Relaxed structures from a DFT study of an O vacancy near the interface of GeO2 on Ge(001)

They can include metastable forms and reference structures, such as a clean host or a free molecule. Learned potentials proposed many of the starting structures, and made any amorphous part.

A periodic cell (Ge124H6O62, charge -1, net moment 1 μB), relaxed in r2SCAN:
192
Lattice="11.3532 0 0 0 11.3532 0 0.4811 -0.3806 28.5721" pbc="T T T"
O 4.959 4.752 0.028
H 4.325 9.257 0.018
O 5.82 0.535 0.634
O 8.549 8.21 0.699
O 3.125 2.781 0.797
H 11.089 5.391 1.006
Ge 2.009 7.437 1.298
Ge 9.72 9.43 1.296
Ge 7.25 1.331 1.365
Ge 1.913 1.629 1.431
Ge 7.338 7.083 1.407
Ge 3.825 9.165 1.45
Ge 4.253 3.991 1.466
Ge 10.139 4.335 1.567
Ge 0.157 8.378 2.645
Ge 2.922 5.602 2.719
Ge 8.599 11.135 2.68
Ge 3.017 11.164 2.674
Ge 0.149 2.728 2.771
Ge 5.896 2.779 2.81
Ge 5.701 8.315 2.766
Ge 8.607 5.61 2.914
Ge 4.455 1.237 4.128
Ge 10.047 1.234 4.104
Ge 7.144 9.797 4.146
Ge 1.488 9.868 4.131
Ge 1.528 4.181 4.186
Ge 4.378 6.887 4.237
Ge 10.122 7.02 4.201
Ge 7.218 4.169 4.296
Ge 3.007 2.719 5.518
Ge 2.941 8.409 5.544
Ge 8.679 2.691 5.579
Ge 0.14 5.576 5.636
Ge 8.645 8.44 5.558
Ge 0.102 11.245 5.594
Ge 5.82 11.228 5.623
Ge 5.784 5.543 5.7
Ge 1.554 1.331 6.964
Ge 7.251 1.298 7.028
Ge 10.073 4.131 7.021
Ge 1.56 6.998 7.033
Ge 7.242 7.017 7.009
Ge 4.368 9.809 7.003
Ge 10.037 9.835 7.033
Ge 4.365 4.099 7.059
Ge 2.961 -0.088 8.39
Ge 0.167 2.738 8.428
Ge 5.83 2.714 8.446
Ge 8.652 5.585 8.405
Ge 5.821 8.422 8.432
Ge 11.482 8.414 8.433
Ge 8.656 -0.093 8.474
Ge 2.977 5.576 8.456
Ge 4.377 1.306 9.843
Ge 7.243 4.18 9.833
Ge 1.565 9.843 9.827
Ge 10.105 1.326 9.872
Ge 1.558 4.152 9.886
Ge 4.418 6.997 9.868
Ge 10.057 6.988 9.857
Ge 7.216 9.842 9.888
Ge 8.694 2.804 11.237
Ge 5.764 -0.097 11.283
Ge 11.531 -0.11 11.272
Ge 3.006 2.737 11.299
Ge 5.831 5.569 11.28
Ge 11.483 5.586 11.277
Ge 8.653 8.418 11.293
Ge 3.01 8.465 11.253
Ge 7.195 1.412 12.575
Ge 1.575 7.036 12.63
Ge 1.612 1.271 12.717
Ge 4.413 4.177 12.736
Ge 10.088 4.177 12.739
Ge 7.215 6.997 12.716
Ge 10.11 9.835 12.696
Ge 4.366 9.86 12.777
Ge 8.607 -0.008 13.91
Ge 11.56 2.706 14.08
Ge 5.854 2.752 14.14
Ge 2.959 5.641 14.076
Ge 8.668 5.632 14.145
Ge 11.584 8.417 14.127
Ge 5.774 8.402 14.152
Ge 2.985 -0.084 14.289
Ge 10.055 1.277 15.39
Ge 7.286 9.893 15.352
Ge 1.622 4.15 15.475
Ge 10.17 6.989 15.549
Ge 7.257 4.201 15.565
Ge 4.259 7.059 15.624
Ge 4.518 1.308 15.661
Ge 1.553 9.797 15.75
Ge 9.153 8.956 16.578
Ge 10.869 10.779 16.734
Ge 8.954 2.935 16.796
Ge 5.996 -0.18 16.944
Ge 3.342 3.096 16.905
Ge 11.358 5.302 16.873
Ge 5.632 5.496 16.874
Ge 2.961 8.437 17.319
O 10.125 4.122 17.358
O 4.476 4.317 17.559
H 6.905 0.666 17.834
O 6.404 6.478 18.15
H 0.619 5.695 18.195
O 8.43 8.8 18.206
O 8.445 2.222 18.348
O 10.744 0.136 18.378
O 2.524 2.504 18.364
Ge 4.675 9.787 18.47
O 2.117 7.452 18.624
O 10.694 7.447 19.406
O 3.873 11.061 19.385
O 6.675 3.947 19.58
Ge 6.344 7.233 19.728
Ge 9.198 8.339 19.699
O 5.551 8.788 19.666
O 1.072 9.73 19.73
Ge 8.189 3.077 19.837
Ge 0.973 7.988 19.848
Ge 11.018 10.753 19.925
Ge 2.544 2.992 20.035
O 9.539 4.1 20.244
O 1.032 3.807 20.351
O 3.781 4.173 20.376
O 7.944 7.414 20.465
O 9.686 9.791 20.566
Ge 5.449 4.464 20.745
O 5.524 6.199 20.886
Ge 3.809 0.259 21.047
O 11.373 0.714 20.978
O 2.677 1.598 21.054
O 7.979 1.942 21.151
O 5.455 0.848 21.336
Ge 10.926 3.933 21.287
O 1.294 7.561 21.514
Ge 6.509 1.974 22.103
O 5.885 3.615 22.227
O 10.927 5.416 22.167
O 3.326 10.456 22.2
Ge 11.148 1.112 22.647
O 10.688 2.782 22.578
Ge 0.537 6.683 22.837
Ge 4.635 9.345 22.959
O 9.881 0.101 23.295
O 3.432 2.68 23.609
O 7.024 1.518 23.715
O 10.554 7.472 23.724
O 1.126 0.922 23.764
H 3.744 3.564 23.843
O 1.835 6.147 23.886
O 3.345 8.534 24.032
O 7.842 5.996 24.153
O 4.75 5.927 24.27
O 5.025 10.689 24.371
Ge 2.085 2.14 24.576
Ge 3.269 6.931 24.6
Ge 6.376 0.269 24.713
Ge 9.398 6.633 24.767
O 1.071 3.52 24.91
O 6.257 8.153 24.92
O 7.911 10.437 24.887
Ge 9.602 -0.129 24.992
Ge 6.303 6.38 24.957
O 10.196 5.271 25.468
O 10.589 9.929 25.557
H 9.49 1.105 25.85
Ge 7.496 8.915 25.851
O 2.775 1.412 25.996
O 8.869 7.848 25.979
Ge 11.412 4.22 26.132
O 3.107 6.786 26.347
O 6.406 0.889 26.355
O 1.788 10.016 26.61
O 6.372 6.066 26.669
O 10.533 2.892 26.881
O 11.755 7.649 26.893
Ge 11.545 9.381 26.913
Ge 2.623 0.102 27.113
O 1.065 5.017 27.315
O 6.868 9.589 27.325
Ge 1.764 6.642 27.474
Ge 5.918 -0.27 27.578
O 8.104 4.092 27.596
O 4.198 10.869 27.577
Ge 6.9 5.261 28.136
Ge 9.41 3.106 28.245
O 10.75 9.882 28.386
O 1.697 0.656 28.488
O 8.699 1.51 28.546

A periodic cell (Ge124H6O62, charge +1, net moment 1 μB), relaxed in HSE06:
192
Lattice="11.3532 0 0 0 11.3532 0 0.4811 -0.3806 28.5721" pbc="T T T"
O 4.972 4.85 0.045
H 4.308 9.312 0.045
O 5.885 0.475 0.631
O 8.58 8.29 0.734
O 3.156 2.825 0.82
H 11.111 5.431 1.008
Ge 9.762 9.484 1.341
Ge 7.261 1.347 1.376
Ge 7.375 7.148 1.41
Ge 2.036 7.473 1.357
Ge 1.938 1.688 1.451
Ge 4.278 4.046 1.463
Ge 3.844 9.217 1.49
Ge 10.159 4.379 1.575
Ge 2.953 5.634 2.746
Ge 0.172 8.404 2.688
Ge 3.013 11.208 2.71
Ge 8.623 11.18 2.712
Ge 0.166 2.773 2.785
Ge 5.902 2.803 2.805
Ge 5.728 8.35 2.787
Ge 8.623 5.65 2.919
Ge 4.472 1.273 4.142
Ge 10.076 1.276 4.12
Ge 1.549 4.215 4.201
Ge 10.137 7.041 4.224
Ge 7.168 9.832 4.162
Ge 1.505 9.895 4.16
Ge 7.237 4.193 4.288
Ge 4.406 6.92 4.253
Ge 3.015 2.738 5.534
Ge 8.69 2.716 5.587
Ge 2.958 8.43 5.561
Ge 8.656 8.458 5.574
Ge 0.109 11.266 5.615
Ge 5.831 11.252 5.635
Ge 0.152 5.596 5.653
Ge 5.802 5.556 5.705
Ge 1.568 1.347 6.975
Ge 7.266 1.318 7.033
Ge 10.086 4.147 7.029
Ge 1.576 7.016 7.041
Ge 7.258 7.028 7.014
Ge 4.385 9.829 7.012
Ge 10.049 9.852 7.045
Ge 4.383 4.116 7.063
Ge 2.968 -0.083 8.399
Ge 0.17 2.743 8.436
Ge 8.658 5.589 8.413
Ge 5.828 8.427 8.435
Ge 11.485 8.419 8.44
Ge 8.658 -0.086 8.481
Ge 5.834 2.719 8.453
Ge 2.98 5.576 8.462
Ge 4.384 1.309 9.847
Ge 7.25 4.181 9.835
Ge 1.572 9.843 9.828
Ge 10.112 1.328 9.872
Ge 1.564 4.151 9.888
Ge 4.426 6.997 9.863
Ge 10.063 6.99 9.86
Ge 7.224 9.843 9.888
Ge 8.692 2.793 11.239
Ge 3.008 8.448 11.25
Ge 5.764 -0.107 11.282
Ge 11.53 -0.118 11.27
Ge 3.004 2.729 11.3
Ge 5.828 5.56 11.279
Ge 11.481 5.576 11.277
Ge 8.653 8.412 11.293
Ge 7.197 1.397 12.571
Ge 1.579 7.019 12.625
Ge 1.612 1.259 12.71
Ge 4.412 4.165 12.733
Ge 10.091 4.164 12.733
Ge 7.215 6.988 12.707
Ge 10.114 9.825 12.691
Ge 4.368 9.843 12.765
Ge 8.607 -0.026 13.908
Ge 5.847 2.728 14.132
Ge 11.557 2.686 14.074
Ge 2.953 5.619 14.078
Ge 8.66 5.614 14.129
Ge 5.771 8.382 14.145
Ge 11.584 8.399 14.115
Ge 2.976 -0.113 14.271
Ge 7.288 9.87 15.341
Ge 10.054 1.261 15.383
Ge 1.614 4.125 15.474
Ge 7.252 4.182 15.545
Ge 10.168 6.971 15.52
Ge 4.51 1.274 15.638
Ge 4.262 7.037 15.614
Ge 1.55 9.775 15.736
Ge 9.161 8.935 16.561
Ge 10.875 10.762 16.723
Ge 8.946 2.92 16.776
Ge 5.997 -0.206 16.931
Ge 3.335 3.051 16.889
Ge 11.339 5.282 16.855
Ge 5.626 5.464 16.861
O 10.096 4.12 17.332
Ge 2.959 8.404 17.303
O 4.483 4.264 17.51
H 6.897 0.654 17.819
H 0.603 5.69 18.172
O 6.38 6.436 18.155
O 8.457 8.746 18.189
O 8.438 2.219 18.33
O 10.797 0.101 18.375
O 2.574 2.444 18.371
Ge 4.696 9.735 18.453
O 2.119 7.41 18.594
O 10.703 7.409 19.431
O 3.942 11.024 19.4
O 6.696 3.94 19.596
Ge 6.362 7.201 19.717
Ge 9.217 8.318 19.688
O 5.541 8.741 19.673
O 1.099 9.669 19.716
Ge 8.209 3.071 19.815
Ge 0.988 7.935 19.825
Ge 11.068 10.712 19.912
Ge 2.587 2.969 20.022
O 9.563 4.068 20.252
O 3.801 4.175 20.338
O 1.052 3.713 20.354
O 7.95 7.418 20.458
O 9.716 9.774 20.531
Ge 5.46 4.454 20.735
O 5.564 6.18 20.904
Ge 3.903 0.25 21.023
O 11.512 0.61 21.005
O 2.823 1.603 21.073
O 7.977 1.916 21.11
Ge 10.951 3.878 21.281
O 5.528 0.688 21.522
O 1.315 7.511 21.493
Ge 6.551 1.956 22.097
O 5.858 3.555 22.195
O 11.01 5.324 22.208
O 3.389 10.403 22.171
O 10.678 2.7 22.532
Ge 11.218 1.064 22.64
Ge 0.555 6.654 22.814
Ge 4.511 9.51 23.212
O 9.984 0.027 23.308
O 3.422 2.751 23.625
O 7.075 1.555 23.724
O 10.559 7.432 23.678
O 1.19 0.959 23.77
H 3.795 3.595 23.898
O 1.865 6.195 23.888
O 7.858 5.958 24.144
O 3.393 8.528 24.144
O 4.768 5.942 24.285
O 5.106 10.742 24.401
Ge 2.097 2.199 24.602
Ge 6.493 0.32 24.748
Ge 9.409 6.618 24.738
Ge 3.284 6.878 24.66
O 6.312 8.163 24.776
O 1.052 3.543 24.942
Ge 6.34 6.386 24.94
O 7.942 10.471 24.885
Ge 9.676 -0.135 24.999
O 10.223 5.32 25.511
O 10.555 9.901 25.65
H 9.553 1.127 25.816
Ge 7.501 8.917 25.793
O 8.852 7.845 25.915
O 2.811 1.472 26.007
Ge 11.415 4.249 26.172
O 6.421 0.893 26.378
O 3.127 6.79 26.389
O 1.777 10.136 26.565
O 6.415 6.156 26.659
O 10.523 2.936 26.911
O 0.483 7.708 26.966
Ge 11.595 9.428 26.971
Ge 2.642 0.175 27.131
O 6.807 9.563 27.236
O 1.083 5.05 27.337
Ge 1.795 6.654 27.541
Ge 5.926 -0.282 27.589
O 8.106 4.148 27.63
O 4.21 10.9 27.551
Ge 6.917 5.334 28.139
Ge 9.401 3.148 28.27
O 1.734 0.709 28.51
O 10.848 9.93 28.457
O 8.689 1.56 28.568

A periodic cell (Ge124H6O62, charge -1, net moment 1 μB), relaxed in HSE06:
192
Lattice="11.3532 0 0 0 11.3532 0 0.4811 -0.3806 28.5721" pbc="T T T"
H 4.357 9.264 0.088
O 5.012 4.859 0.151
O 5.85 0.477 0.563
O 3.159 2.842 0.868
O 8.591 8.247 0.85
H 11.152 5.44 1.06
Ge 7.207 1.335 1.308
Ge 2.024 7.436 1.294
Ge 9.769 9.488 1.345
Ge 1.963 1.655 1.433
Ge 4.283 4.043 1.53
Ge 10.176 4.371 1.55
Ge 3.853 9.163 1.51
Ge 7.434 7.115 1.625
Ge 0.197 8.395 2.672
Ge 3.038 11.18 2.708
Ge 8.602 11.193 2.678
Ge 0.175 2.751 2.76
Ge 5.909 2.769 2.822
Ge 2.938 5.646 2.76
Ge 5.732 8.347 2.865
Ge 8.713 5.603 3.022
Ge 10.069 1.267 4.102
Ge 4.477 1.253 4.159
Ge 1.547 4.198 4.196
Ge 1.516 9.879 4.159
Ge 7.179 9.854 4.181
Ge 7.25 4.157 4.312
Ge 4.393 6.907 4.289
Ge 10.199 7.046 4.265
Ge 3.014 2.725 5.535
Ge 8.702 2.69 5.607
Ge 2.955 8.424 5.585
Ge 8.67 8.457 5.576
Ge 0.107 11.255 5.6
Ge 5.806 5.534 5.714
Ge 0.187 5.582 5.682
Ge 5.841 11.252 5.662
Ge 1.564 1.334 6.971
Ge 10.094 4.139 7.036
Ge 7.264 7.02 7.01
Ge 4.391 9.821 7.024
Ge 7.276 1.308 7.06
Ge 4.386 4.098 7.071
Ge 1.595 7.004 7.073
Ge 10.058 9.845 7.05
Ge 2.967 -0.09 8.401
Ge 0.174 2.732 8.441
Ge 8.661 5.582 8.414
Ge 5.834 8.414 8.44
Ge 8.667 -0.102 8.497
Ge 5.838 2.709 8.468
Ge 2.998 5.562 8.482
Ge 11.487 8.409 8.451
Ge 7.253 4.177 9.84
Ge 1.576 9.836 9.833
Ge 4.382 1.298 9.853
Ge 10.117 1.32 9.882
Ge 1.568 4.14 9.895
Ge 4.439 6.988 9.877
Ge 10.061 6.981 9.865
Ge 7.228 9.827 9.897
Ge 8.693 2.788 11.243
Ge 5.763 -0.12 11.283
Ge 11.536 -0.127 11.277
Ge 3.004 2.718 11.308
Ge 5.837 5.552 11.292
Ge 11.481 5.566 11.279
Ge 3.009 8.44 11.254
Ge 8.652 8.397 11.305
Ge 7.194 1.39 12.567
Ge 1.574 7.014 12.627
Ge 1.61 1.252 12.721
Ge 4.411 4.158 12.735
Ge 10.092 4.158 12.738
Ge 7.22 6.974 12.725
Ge 10.117 9.816 12.692
Ge 4.368 9.835 12.77
Ge 8.61 -0.031 13.898
Ge 5.842 2.718 14.128
Ge 11.551 2.681 14.083
Ge 2.947 5.613 14.075
Ge 8.668 5.601 14.147
Ge 5.766 8.37 14.148
Ge 11.581 8.392 14.123
Ge 2.974 -0.122 14.276
Ge 7.293 9.864 15.322
Ge 10.046 1.252 15.386
Ge 1.614 4.12 15.476
Ge 7.254 4.157 15.544
Ge 10.172 6.965 15.541
Ge 4.509 1.269 15.636
Ge 4.246 7.032 15.613
Ge 1.547 9.769 15.741
Ge 9.159 8.94 16.558
Ge 10.874 10.762 16.728
Ge 8.93 2.89 16.802
Ge 5.629 5.455 16.831
Ge 6.001 -0.214 16.906
Ge 3.324 3.037 16.894
Ge 11.342 5.271 16.874
O 10.083 4.113 17.294
Ge 2.947 8.404 17.312
O 4.488 4.253 17.474
H 6.903 0.65 17.786
O 6.412 6.464 18.067
H 0.595 5.659 18.201
O 8.437 8.794 18.173
O 8.438 2.184 18.345
O 2.514 2.451 18.343
O 10.77 0.116 18.359
Ge 4.688 9.753 18.423
O 2.095 7.431 18.592
O 10.693 7.464 19.348
O 3.946 11.075 19.302
O 6.742 3.953 19.547
O 5.561 8.748 19.598
Ge 6.365 7.2 19.653
Ge 9.209 8.349 19.671
O 1.076 9.709 19.663
Ge 8.22 3.042 19.848
Ge 0.965 7.978 19.834
Ge 11.056 10.759 19.921
Ge 2.572 2.937 20.022
O 9.617 4.005 20.199
O 3.828 4.117 20.231
O 1.077 3.743 20.365
O 7.948 7.407 20.399
O 9.703 9.801 20.513
Ge 5.468 4.419 20.674
O 5.515 6.158 20.766
Ge 3.916 0.222 20.978
O 11.479 0.692 20.968
O 2.796 1.558 21.039
O 7.983 1.944 21.17
O 5.533 0.805 21.297
Ge 10.968 3.903 21.297
O 1.245 7.579 21.496
O 3.436 10.274 21.977
Ge 6.516 1.963 22.133
O 10.952 5.428 22.075
O 5.869 3.593 22.151
O 10.752 2.742 22.567
Ge 11.288 1.09 22.657
Ge 0.449 6.728 22.832
Ge 4.521 9.369 23.125
O 10.119 -0.005 23.279
Ge 6.141 7.135 23.521
O 3.467 2.866 23.645
O 1.345 0.996 23.671
O 10.465 7.529 23.651
O 6.925 1.565 23.755
O 7.769 6.238 23.852
O 1.715 6.258 23.922
H 3.85 3.693 23.959
O 4.632 6.112 24.008
O 3.204 8.648 24.127
O 5.019 10.812 24.129
Ge 6.519 0.108 24.633
Ge 2.171 2.22 24.599
Ge 9.262 6.662 24.644
Ge 3.214 6.971 24.563
O 7.931 10.424 24.592
Ge 9.522 -0.249 24.907
O 1.059 3.5 24.967
O 6.113 8.203 25.004
O 10.176 5.255 25.176
O 10.451 9.825 25.631
H 9.518 1.018 25.737
O 2.857 1.457 26.006
Ge 11.318 4.293 26.041
O 8.766 7.603 26.064
O 6.415 0.647 26.303
O 3.065 6.775 26.317
Ge 7.079 7.962 26.396
O 1.692 10.162 26.536
O 10.433 3.007 26.856
Ge 11.505 9.454 26.933
O 11.774 7.741 27.049
Ge 2.673 0.121 27.082
O 6.376 6.579 27.214
O 0.919 5.098 27.278
Ge 1.743 6.649 27.442
O 6.84 9.371 27.432
O 4.198 10.765 27.541
Ge 5.945 10.876 27.531
O 8.113 4.321 27.683
Ge 9.367 3.222 28.23
Ge 6.941 5.429 28.382
O 1.796 0.68 28.494
O 10.816 9.949 28.472
O 8.639 1.65 28.566

A periodic cell (Ge124H6O62, charge +2), relaxed in HSE06:
192
Lattice="11.3532 0 0 0 11.3532 0 0.4811 -0.3806 28.5721" pbc="T T T"
O 4.951 4.873 0.017
H 4.28 9.324 0.046
O 5.867 0.45 0.657
O 8.575 8.309 0.715
O 3.156 2.826 0.802
H 11.078 5.429 0.98
Ge 9.757 9.493 1.348
Ge 7.246 1.356 1.387
Ge 4.271 4.06 1.443
Ge 7.368 7.172 1.403
Ge 2.025 7.481 1.391
Ge 1.93 1.711 1.468
Ge 3.832 9.231 1.498
Ge 10.134 4.383 1.57
Ge 0.155 8.412 2.706
Ge 2.999 11.221 2.719
Ge 8.62 11.192 2.713
Ge 0.151 2.79 2.79
Ge 5.886 2.818 2.801
Ge 2.95 5.632 2.752
Ge 5.721 8.364 2.788
Ge 8.608 5.663 2.914
Ge 4.464 1.284 4.145
Ge 10.073 1.283 4.124
Ge 1.541 4.223 4.208
Ge 10.124 7.042 4.231
Ge 7.165 9.842 4.164
Ge 1.497 9.902 4.169
Ge 7.229 4.201 4.285
Ge 4.405 6.926 4.253
Ge 3.007 2.743 5.538
Ge 8.684 2.724 5.585
Ge 2.956 8.435 5.563
Ge 8.648 8.464 5.578
Ge 0.103 11.272 5.622
Ge 5.828 11.262 5.635
Ge 0.146 5.602 5.659
Ge 5.798 5.561 5.706
Ge 1.566 1.349 6.98
Ge 7.265 1.324 7.033
Ge 10.083 4.148 7.031
Ge 1.574 7.021 7.043
Ge 7.255 7.031 7.017
Ge 4.385 9.833 7.011
Ge 10.045 9.854 7.047
Ge 4.379 4.12 7.063
Ge 2.969 -0.083 8.4
Ge 0.168 2.744 8.437
Ge 8.657 5.591 8.414
Ge 5.826 8.429 8.435
Ge 11.484 8.422 8.442
Ge 8.656 -0.083 8.481
Ge 5.832 2.722 8.452
Ge 2.978 5.579 8.462
Ge 4.387 1.308 9.845
Ge 7.251 4.18 9.835
Ge 1.576 9.842 9.829
Ge 10.113 1.327 9.872
Ge 1.565 4.151 9.888
Ge 4.427 6.997 9.862
Ge 10.065 6.989 9.859
Ge 7.226 9.842 9.887
Ge 8.695 2.792 11.238
Ge 5.767 -0.109 11.279
Ge 11.535 -0.119 11.268
Ge 3.008 2.728 11.296
Ge 5.829 5.559 11.277
Ge 11.484 5.574 11.277
Ge 3.01 8.445 11.251
Ge 8.656 8.41 11.29
Ge 7.203 1.391 12.566
Ge 1.585 7.012 12.626
Ge 1.618 1.257 12.706
Ge 4.416 4.159 12.731
Ge 10.096 4.161 12.733
Ge 7.22 6.983 12.703
Ge 10.123 9.819 12.686
Ge 4.375 9.838 12.762
Ge 8.62 -0.03 13.899
Ge 5.854 2.721 14.125
Ge 11.567 2.684 14.072
Ge 2.957 5.608 14.08
Ge 8.664 5.61 14.127
Ge 5.779 8.377 14.14
Ge 11.589 8.39 14.114
Ge 2.984 -0.117 14.266
Ge 7.309 9.86 15.326
Ge 10.067 1.253 15.376
Ge 1.619 4.117 15.484
Ge 7.261 4.17 15.539
Ge 10.173 6.962 15.521
Ge 4.519 1.268 15.631
Ge 4.277 7.022 15.609
Ge 1.56 9.77 15.729
Ge 9.172 8.927 16.562
Ge 10.887 10.756 16.718
Ge 8.96 2.912 16.767
Ge 6.022 -0.21 16.908
Ge 3.349 3.041 16.893
Ge 11.341 5.274 16.86
Ge 5.637 5.446 16.859
Ge 2.969 8.39 17.288
O 10.101 4.11 17.351
O 4.489 4.257 17.529
H 6.908 0.635 17.824
H 0.603 5.689 18.177
O 6.414 6.4 18.161
O 8.466 8.74 18.194
O 8.449 2.197 18.322
O 10.83 0.1 18.374
O 2.61 2.41 18.388
Ge 4.742 9.696 18.41
O 2.143 7.408 18.605
O 10.722 7.412 19.449
O 4.022 11.009 19.387
O 6.678 3.89 19.596
Ge 6.393 7.186 19.707
Ge 9.232 8.321 19.689
O 5.568 8.724 19.663
Ge 8.207 3.045 19.799
Ge 1.009 7.938 19.824
O 1.132 9.673 19.753
Ge 11.088 10.71 19.907
Ge 2.597 2.949 20.027
O 9.544 4.047 20.273
O 1.049 3.649 20.375
O 3.787 4.17 20.374
O 7.971 7.417 20.468
O 9.734 9.779 20.532
Ge 5.457 4.451 20.724
O 5.588 6.17 20.902
Ge 3.989 0.263 20.973
O 11.54 0.602 21.013
O 2.881 1.574 21.083
O 7.962 1.879 21.095
Ge 10.943 3.851 21.283
O 1.329 7.516 21.505
O 5.536 0.633 21.691
Ge 6.569 1.97 22.11
O 3.485 10.289 22.079
O 5.847 3.547 22.194
O 11.015 5.304 22.2
O 10.664 2.685 22.547
Ge 11.228 1.057 22.639
Ge 0.532 6.652 22.791
O 10.007 0.014 23.323
Ge 4.148 9.783 23.538
O 3.396 2.77 23.614
O 10.539 7.434 23.649
O 1.227 0.956 23.749
O 7.09 1.613 23.756
H 3.819 3.586 23.895
O 1.84 6.199 23.888
O 7.826 5.984 24.099
O 3.339 8.502 24.226
O 4.747 5.962 24.252
O 5.132 10.798 24.467
Ge 2.079 2.228 24.608
Ge 9.382 6.626 24.703
Ge 3.247 6.787 24.709
O 6.264 8.205 24.712
Ge 6.566 0.396 24.811
O 1.013 3.548 24.942
Ge 6.323 6.415 24.913
O 7.928 10.503 24.883
Ge 9.705 -0.135 25.013
O 10.191 5.331 25.483
O 10.53 9.874 25.662
H 9.572 1.129 25.83
Ge 7.46 8.925 25.763
O 8.807 7.856 25.868
O 2.828 1.481 25.985
Ge 11.367 4.258 26.171
O 6.4 0.924 26.43
O 3.128 6.747 26.423
O 1.746 10.208 26.508
O 6.396 6.201 26.628
O 10.474 2.943 26.897
O 0.522 7.724 26.926
Ge 11.604 9.436 26.977
Ge 2.62 0.216 27.148
O 6.764 9.571 27.199
O 1.047 5.055 27.323
O 4.189 10.889 27.488
Ge 5.898 -0.285 27.623
O 8.081 4.177 27.604
Ge 1.774 6.644 27.583
Ge 6.895 5.366 28.125
Ge 9.356 3.16 28.269
O 1.715 0.736 28.519
O 8.63 1.574 28.546
O 10.88 9.932 28.467
